DFT results

Bi on a lattice site in diamond (C) (charge state +1) was studied in hybrid DFT (HSE06) (remark: from a small supercell, whose images affect the defect strongly), where its Bi–C distance to the 4 nearest C neighbors equals 1.91 Å and its k_stretch(Bi–C) for the 4 nearest C atoms equals 35.4 eV/Å².